Calculated properties

* fluorinated monoclinic HfO2(-111), with 18.3 F per nm², reaction Hf* + 4 F* + 4 SiCl4(g) → Hf vacancy + HfCl4(g) + 4 SiFCl3(g) at a top Hf atom (originally bonded to already come out onto the surface, 6.3 Å from its site, and has 6 F), in a rebuilt form of the surface, 1.31 nm² cell: HSE06-D3(BJ)//r2SCAN+rVV10 (remark: r2SCAN+rVV10 missed its lab check on which materials etch; the surface has many rebuilt forms, and lower ones may exist; the surface is metastable, as it has a lower form) overall reaction energy, normalized per atom removed 1.40 eV
* the gas-phase reaction C2H6 → 2 CH3: a collision-limit estimate on ωB97M-V//PBE0-D3(BJ) with Lindemann falloff (remark: not checked against measurements) log10 of the upper limit to the rate constant in s⁻¹ at 300 °C in 100 Pa of N2 -17.4
* elementary step cyclo[C(CHCH3)CHCHCHCH]* → cyclo[C(CHCH2)CHCHCHCH]* + H* on the Ir(211) surface: r2SCAN+rVV10//rev-vdW-DF2 (remark: the same calculation in rev-vdW-DF2 missed its lab check) forward activation barrier from the adsorbed reactant 0.36 eV, transition-state level on the energy profile, with the gas-phase reactant as zero -4.17 eV
* polar orthorhombic (Pca21) ZrO2 with Sc on 6.25% of the cation sites and compensating vacancies on 1.56% of the O sites, (001) film, in-plane biaxial strain 0%, a single quasi-random Zr30Sc2O63 configuration, best (lowest) unconstrained path found for reversing P in 32 f.u.: DFT (PBEsol) (remark: not checked against measurements; the path passes a structure below both polar states) ferroelectric switching energy barrier 27.6 meV per formula unit
* bare a-InGaZnO4, surface O atom (bonded to Ga, Zn and In, and to Al of the adsorbate; 1.7 Å below the adsorbate-free surface's top heavy atom) beside intact adsorbed AlCl3, surface coverage 0.86 nm⁻²: r2SCAN on r2SCAN+rVV10 geometries (remark: one small patch, and a learned potential made the glass) atoms-in-molecules (AIM) charge on O in the ground state -1.42 e, Q_Bader of O (final state, incl. core-hole charge) -0.87 e
* aqueous cleavage of the Si-N bond of Si(NHSiH3)3-NH2 (a cluster model of silicon nitride) by water (helped by acetic acid), plus 3 explicit H2O, etchant conc. 1 M, proceeding associatively: ωB97M-V/SMD//B3LYP-D4 (remark: this method missed its lab check; ωB97M-V's Si-N barriers are far below those from measured etch rates) activation free energy at 25 °C (largest rise from the reactants or any earlier minimum) 39.3 kJ mol⁻¹, log10 of the reaction rate per bond in 1/s from the Eyring equation at 25 °C with 1 M etchant 5.9, log10 of the bimolecular Eyring rate constant per bond (L mol⁻¹ s⁻¹, 25 °C, dilute limit) 6.6
* the gas-phase dissociative electron attachment e⁻ + MgClBr → MgCl + Br⁻: ωB97M-V//ωB97X-D3(BJ) (remark: not checked against measurements) 0 K thermochemical threshold energy 0.88 eV
* solid Sc(C8H17N2)3 (C8H17N2 has SMILES CC[N-]C(C)=NC(C)(C)C), hypothetical molecular crystal built by substitution into the Gd analogue's structure, P21/c, 4 f.u. per primitive cell: r2SCAN+rVV10//rev-vdW-DF2 (remark: the same calculation in rev-vdW-DF2 missed its lab check on differences between like compounds) vibrationless sublimation energy Δ_subE at 0 K 150.4 kJ mol⁻¹, enthalpy of sublimation at 298 K, estimated as the static sublimation energy minus 2RT 145.4 kJ mol⁻¹
* the reaction 13/3 Al(CH3)3(g) + TiI4(g) + 13/2 H2(g) → Al3Ti(s) + 4/3 AlI3(g) + 13 CH4(g): ωB97M(2) with measured sublimation enthalpies and rev-vdW-DF2's formation energy of the solid (remark: the same calculation in ωB97M-V missed its lab check) change in enthalpy on reaction, ΔH, at 298 K -8.77 eV
* Cl substituting for Ni at the Σ5 (210)[001] symmetric tilt grain boundary in fluorite NiSi2, one solute atom per 1.30 nm²: r2SCAN meta-GGA (remark: not checked against measurements; the solute relaxes over 1 Å off that site) ΔE_seg for the lowest-energy segregation site, bulk NiSi2 substitutional reference (negative = attractive) -3.58 eV
* F_O in amorphous In-Zn oxide (In:Zn = 2:1), relative to half a molecule each of F2 and O2, electron chemical potential at the CBM, O site originally bonded to In at 2.05, 2.11 and 2.13 Å: HISS (remark: a learned potential made the glass; not checked against measurements; one site in one model) formation energy in charge state +1 -0.83 eV, formation energy in charge state -1 -0.29 eV
* tetragonal tantalum arsenide (space group I41md), isolated [110] nanowire with a diameter of 0.8 nm, made, 14 atoms/cell, cell formula Ta7As7, 300 K, I ∥ wire axis: PBEsol on rescaled r2SCAN geometries (remark: not checked against measurements; partly reconstructed from the ideal cut; very sensitive to the Fermi level) ballistic conductance 0.748 G₀, ballistic conductance normalised to cross-sectional area 0.117 ×10¹⁵ S/m², area-normalized ballistic conductance relative to bulk 2.68, bulk-normalized conductivity (CRTA, same τ as bulk) 1.97
* an α-In2Se3-type monolayer of In2S3, at -2% biaxial strain, uniform polarization reversal at fixed lattice: DFT (PBEsol) (remark: not checked against measurements; rough) barrier out of a deeper well on the path 101 meV per 5-atom cell
* α-AlF3(01-12) + 1 AlF3, ligand transfer F* + AlCl2(CH3) → Cl* + AlFCl(CH3), which hands Cl to the added Al atom (originally bonded to 5 F), simulation cell with a 1.92 nm² cross-section parallel to the surface: HSE06-D3(BJ)//r2SCAN+rVV10 (remark: not checked against measurements) pre-reaction adsorption energy, negative for a bound state -2.66 eV, reaction energy at infinite separation of both reactants and products 0.25 eV, reaction energy from the separated reactants to the adsorbed products, before desorption -1.49 eV, desorption energy (E_des) of the gas-phase product 1.74 eV, overall reaction energy for the lowest-energy surface structure found, separated reactants to separated products 0.06 eV
* Os(0001) substrate with a pseudomorphic Pd coating, 2 atomic layers: r2SCAN+rVV10 electron work function 5.26 eV, shortest interfacial bond length to substrate Os 2.71 Å, mean Bader charge per first-layer atom -0.03 e, absolute value of the Hirshfeld-projected spin moment per atom, top layer 0.00 μ_B, d-band center (ε_d) of the topmost layer relative to E_F -1.89 eV
* Ni(iPr-amd) adsorbed on Ni-terminated δ-Ni2Si(100) (axes b < a < c), iPr-amd: N,N'-diisopropylacetamidinate: RPBE//rev-vdW-DF2 (remark: the same calculation in rev-vdW-DF2 missed its lab check) formation energy relative to Ni(s), CH4(g), NH3(g) and H2(g) 8.54 eV
* gas-phase reaction Mo(CO)5 + cyclo[NHSiH2NHSiH2] → MoH(cyclo[NSiH2NHSiH2])(CO)5, second reactant: a molecular model of a silazane ring of two Si; surface modeled: silicon nitride: PW6B95-D3(BJ)//ωB97X-D3(BJ) (remark: not checked against measurements; a structure keeps a stray imaginary mode) Δ‡H at 298 K (singlet PES, referenced to separated reactants) 90.9 kJ mol⁻¹
* bare Mo(110) surface, inhibitor layer of octylphosphonic acid (bound by OctPO3H2 → PC8H18O3* + ½ H2), cell footprint 1.54 nm²: RPBE//r2SCAN+rVV10 (remark: r2SCAN+rVV10 missed its lab check on layers' densities and losses) coverage-dependent reaction energy per added molecule (0 to 0.7 molecules per nm²) -0.95 eV, coverage-dependent reaction energy per added molecule (0.7 to 1.3 molecules per nm²) -0.84 eV, coverage-dependent reaction energy per added molecule (1.3 to 2 molecules per nm²) -0.49 eV, coverage-dependent reaction energy per added molecule (2 to 2.6 molecules per nm²) -1.00 eV, coverage-dependent reaction energy per added molecule (2.6 to 3.3 molecules per nm²) -1.49 eV, coverage-dependent reaction energy per added molecule (3.3 to 3.9 molecules per nm²) -0.43 eV
* a single Mo adatom on bare MgO(100), unreacted with the surface: rev-vdW-DF2 (remark: the same calculation in r2SCAN+rVV10 missed its lab check) adatom binding energy E_b, free-atom reference (positive = bound) 0.60 eV
* reaction Rh(hfac)(CO)2(g) + 2 NH3(g) → Rh(s) + CF3CHO(g) + 2 HCN(g) + 3 CO(g) + 1/2 H2(g) + 3 HF(g), hfac: hexafluoroacetylacetonate: ωB97M-V with measured sublimation enthalpies (remark: this method missed its lab check) change in enthalpy on reaction, ΔH, at 298 K 3.20 eV
* amorphous 2:1:3 indium-gallium-zinc oxide, O atom (bonded to 2 In and 2 Zn; 3.20 Å from the defect) at interstitial H (charge -1; as H on metal; nearest metals Zn at 1.6 Å, Zn at 1.9 Å, Zn at 2.8 Å, Zn at 3.0 Å and In at 3.1 Å): r2SCAN meta-GGA (remark: not checked against measurements; a learned potential made the glass; the structure isn't a minimum in HSE06; usually not the lowest form at this charge; without the cell's charged background, about 0.2 eV higher per unit of positive charge; with the core hole its sign may differ) initial-state ΔBE(O 1s) vs. the O mean in the defect-free film 0.26 eV, initial-state chemical shift of the O 1s XPS binding energy from the same atom's defect-free value -0.04 eV
* missing O atom near the interface of amorphous Al2O3 with amorphous In3GaZn2O8, distance to interface 1 = 0.1 Å, in a-In3GaZn2O8, nearest neighbors 1 × Al, 1 × Ga, 1 × In: HISS (remark: one site in one model; one charge is only metastable; a lower structure may be missing; the same calculation in HSE06 missed its lab check) (+2/+1) charge transition level above the a-In3GaZn2O8 VBM 4.36 eV
* bare α-Al2O3(0001), C atom (bonded to O and Co; one of 2 alike) of intact adsorbed CoCp(CO)2, coverage 0.73 per nm²: r2SCAN+rVV10 r(C-O) 1.17 Å, r(C-Co) 1.68 Å, vertical offset Δz from the highest non-H atom of the pre-adsorption surface 2.7 Å
* the gas-phase reaction SiBr3CH3 → SiBr2CH2 + HBr: r2SCAN-D4//PBE0-D3(BJ) molar reaction enthalpy at 298 K 327.9 kJ mol⁻¹
* amorphous-phase Zn2SiO4, reaction Si-O + H2O → Si-OH + H-O of one molecule with one Si-O bond, one representative site: d(Si–O) = 1.62 Å, attacked Si neighbors 4 O, leaving O neighbors 1 Si + 2 Zn, ∠Si–O–X = 120°, 141° from this bond: r2SCAN on r2SCAN+rVV10 geometries (remark: barely checked against measurements; a learned potential made the glass; other bonds change too; probably about 0.2 eV too low, to judge by coupled cluster on molecules; the search is unsure in glasses with a metal; the highest of 2 saddles; the attacked bond doesn't fully break) transition-state energy relative to the gas-phase molecule and pristine glass 0.92 eV
* gaseous ReO3Br⁺, doublet, cation of: bromotrioxorhenium: ωB97X-D3(BJ) widest angle at rhenium between two Re–O bonds 110 deg
* gas-phase ion-pair formation e⁻ + SiMe3(SMe) → SiMe3⁺ + SMe⁻ + e⁻: CCSD(T)//ωB97X-D3(BJ) (remark: not checked against measurements) 0 K thermochemical threshold energy 8.32 eV
* reaction Mo((CH3)3CN)2(N(CH3)2)(NH3)* → Mo((CH3)3CN)2(HN(CH3)2)(NH2)* on Mo/N-terminated β-Mo2N(001): RPBE//rev-vdW-DF2 (remark: this method puts whole depositions too far uphill; the program warned about an electronic state) Δ_rE for separately adsorbed species -0.36 eV
* monoclinic Bi9I2 (space group P21/m), crystal structure from r2SCAN, cell edges b, a, c in order of increasing length: r2SCAN + SOC (remark: without dispersion, so weakly bound layers or chains may lie too far apart) v_F (Fermi-surface average) 4.60 ×10⁵ m/s
* Heusler Pd2HfAl (space group Fm-3m), r2SCAN structure: DFT (PBEsol) (remark: the lattice has imaginary phonons at 295 K in one or more functionals) Sharvin conductance per unit area through the (001) plane 0.604 ×10¹⁵ S/m², Sharvin conductance per unit area through the (110) plane 0.683 ×10¹⁵ S/m², Sharvin conductance per unit area through the (111) plane 0.737 ×10¹⁵ S/m²
* polar orthorhombic (Pca21) ZrO2 with Ba on 6.25% of the cation sites and W on 6.25% of the cation sites, stress-free, one quasi-random Zr28Ba2W2O64 cell, single domain, axis 1 the long one and 3 along the polarization as counted from fluorite: DFT-LDA (remark: not checked against measurements) elastic stiffness C44 73 GPa, elastic stiffness C55 72 GPa, elastic stiffness C66 107 GPa
* polar orthorhombic (Pca21) ZrO2 with Be on 3.12% of the cation sites and compensating vacancies on 1.56% of the O sites, zero stress, one Zr31BeO63 SQS supercell, coherent switching path through the t-phase: DFT-LDA (remark: not checked against measurements) ferroelectric switching energy barrier 19.0 meV per formula unit, end-point energy difference of the switching path (final minus initial) at fixed dopant arrangement 3.8 meV per formula unit, spontaneous polarization P_s (half the switched charge along c) 51.6 μC cm⁻²